First-principles data

AgLa3S7Si [#173], S antisite on the Si site (S_Si) by HSE06 (remark: further charges may be stable) -> transition level above valence band (+2/+1) 0.79 eV, transition level below conduction band (+2/+1) 2.01 eV, transition level above valence band (+1/0) 1.02 eV, transition level below conduction band (+1/0) 1.78 eV, transition level above valence band (0/-2) 1.81 eV, transition level below conduction band (0/-2) 0.99 eV
Mn(C4H4N2)2(SeCN)2 [C2/m] by r2SCAN+rVV10 -> energy above hull 265 meV/atom, cohesive energy 4.91 eV/atom, density 2.10 g/cm³
ordered Hf0.5Zr0.5O2 [#7], Sr–H complex (Sr_Hf–H_i), an ordered alloy by HSE06 (remark: the host may rearrange around Sr_Hf–H_i(+2); shallow levels aren't counted) -> highest stable charge 2 e
La2W2O9 [P-1], (010) surface, ending in W over 2 O by r2SCAN -> tensile surface stress averaged over directions 0.7 N/m
OZn, Ag–F complex (Ag_Zn–F_O) by HSE06 -> binding energy (positive if they attract) (Ag_Zn(0) + F_O(+1) → Ag_Zn–F_O(+1)) 0.52 eV, binding energy (positive if they attract) (Ag_Zn(-1) + F_O(+1) → Ag_Zn–F_O(0)) 0.91 eV
AgCuInGaTe4 [I-4], (101) surface, ending in Ag over Te, from the bulk band edges by HSE06 -> ionization energy 5.19 eV
K2ZrGe2O7 [C2/c], Zr on Ge's site by r2SCAN with HSE06 band edges -> zero phonon line (electron capture at charge +1) 4.61 eV, relaxation energy (electron capture at charge +1) 1.40 eV, mean phonon energy (electron capture at charge +1) 53 meV, lower bound on the Huang Rhys factor (electron capture at charge +1) 26.4, classical barrier to nonradiative capture (electron capture at charge +1) 1.84 eV, emission peak if radiative (electron capture at charge +1) 3.21 eV
F4Ir [#43], (110) face, a half-occupied layer of F termination above a half-occupied layer of F and F by r2SCAN -> outer atoms move out from slab middle (F) -0.06 Å
α-Al2O3, La–vacancy complex (La_Al–V_Al) by r2SCAN (remark: La_Al–v_Al can rearrange into a lower defect) -> metastable transition level above valence band (-1/-2) 1.49 eV
S4SnSr2 [#40], neutral Sr vacancy (V_Sr), site 4b at 0.25 0.19 0.46, Sr-rich by r2SCAN+rVV10 -> change of net moment 0.0 μB
O8SiZr3 [#121], Ni substituting for Zr (Ni_Zr), site 4d at 0 0.5 0.25 by r2SCAN with HSE06 band edges -> emission width at 300 K (electron capture at charge -1) 0.62 eV
wurtzite-derived Mg2N3Sb [#36], self-trapped electron polaron by r2SCAN (remark: no self-trapped carrier was found) -> trapping energy 0.00 eV
double perovskite IrNaO6Pr2, (001) face, 2 O termination above NaIr, from the bulk band edges by HSE06 (remark: 4f levels left out) -> ionization energy 5.77 eV
baddeleyite (O2Zr), Ge–Sr complex (Ge_Zr–Sr_Zr) by r2SCAN (remark: the host may rearrange around Ge_Zr–Sr_Zr(0); the host may rearrange around Sr_Zr(0)) -> binding energy (positive if they attract) (Ge_Zr(0) + Sr_Zr(0) → Ge_Zr–Sr_Zr(0)) 1.20 eV
Ga2Se4Sn [#66], (010) face, a half-occupied layer of Sn termination above Se, from the bulk band edges by HSE06 -> ionization energy 5.38 eV
Fe5O7 [#12], (201) face, a half-occupied layer of O termination above FeO by r2SCAN -> tensile surface stress averaged over directions -1.6 N/m
DyOPZn [#166], (10-14) face, ZnO termination above P, from the bulk band edges by HSE06 (remark: 4f levels left out) -> ionization energy 4.51 eV
O5V2 [#12], (311) face, a half-occupied layer of O termination above V, a half-occupied layer of O and O, from the bulk band edges by r2SCAN+rVV10 -> electron affinity 6.62 eV; vs observed: O5V2 (Pmmn): electron affinity 6.46 eV
PdAl2 [Fm-3m], neutral Al vacancy, Al-rich by r2SCAN -> formation energy 2.04 eV
GaInS3 [#36], S vacancy (V_S), site 4a at 0 0.06 0.71 by HSE06 (remark: further charges may be stable) -> transition level above valence band (+2/0) 1.69 eV, transition level below conduction band (+2/0) 1.08 eV, transition level above valence band (0/-2) 2.61 eV, transition level below conduction band (0/-2) 0.16 eV
antifluorite GeMg2 [#225], Co substituting for Mg (Co_Mg), in the growth that favours it most by r2SCAN with HSE06 band edges -> formation energy with Fermi level in mid gap 1.47 eV
La2N2Se [#15], (001) face, N termination above La by r2SCAN -> work function 3.96 eV
Pd0.75Ir0.25Si [Pnma], random alloy by r2SCAN -> mixing energy -30.8 meV/atom, interaction parameter -0.328 eV per shared site, density 8.88 g/cm³, volume above Vegard's law -0.1 %
2H-S2Sn, neutral S vacancy (V_S), S-rich by r2SCAN+rVV10 -> formation energy 2.24 eV
L10 NiCu [P4/mmm], dilute Mn solute by r2SCAN (remark: it replaces Cu) -> heat of solution at saturation 0.03 eV, change of volume 2.2 Å³ per solute atom, solute moment 3.5 μB
natrotantite (Na2O11Ta4), Ta antisite on the Na site (Ta_Na), in the growth that favours it most by r2SCAN with HSE06 band edges (remark: further charges may be stable) -> formation energy with Fermi level at valence band top (charge +4) -13.18 eV, formation energy with Fermi level at valence band top (charge +3) -9.17 eV, formation energy with Fermi level at valence band top (charge +2) -4.55 eV
As2Te1.5Se1.5 [#12], chemically disordered alloy by r2SCAN+rVV10 -> mixing energy 9.0 meV/atom, interaction parameter 0.060 eV per shared site, density 5.66 g/cm³, volume above Vegard's law 1.3 %
LiTa3O8 [C2/c], Li on Ta's site, site 8f at 0.24 0.09 0.75, in the growth that favours it most by r2SCAN with HSE06 band edges -> formation energy with Fermi level at valence band top (charge +3) 2.63 eV, formation energy with Fermi level at valence band top (charge +1) 4.25 eV, formation energy with Fermi level at valence band top (charge 0) 5.97 eV, formation energy with Fermi level at valence band top (charge -1) 7.49 eV, formation energy with Fermi level at valence band top (charge -3) 11.42 eV, formation energy with Fermi level at valence band top (charge -4) 13.06 eV
GaP, Zn–vacancy complex (Zn_Ga–V_Ga) by HSE06 (remark: Zn_Ga–v_Ga(0) can rearrange into a lower defect; the host may rearrange around Zn_Ga–v_Ga(0); Zn_Ga–v_Ga can rearrange into a lower defect) -> net spin moment (charge 0) 2 μB
B-Nb2O5, H interstitial (H_i) by r2SCAN with HSE06 band edges (remark: further charges may be stable) -> emission width at 300 K (hole capture at charge 0) 0.57 eV
Br4Li2Mg [#65], Li antisite on the Mg site (Li_Mg) by HSE06 (remark: further charges may be stable) -> transition level above valence band (0/-1) 0.66 eV, transition level below conduction band (0/-1) 5.15 eV
AlN, Li–Zn complex (Li_Al–Zn_Al) by HSE06 -> transition level above valence band (+1/0) 0.32 eV, transition level below conduction band (+1/0) 5.28 eV, transition level above valence band (0/-1) 0.92 eV, transition level below conduction band (0/-1) 4.68 eV, transition level above valence band (-1/-2) 1.66 eV, transition level below conduction band (-1/-2) 3.94 eV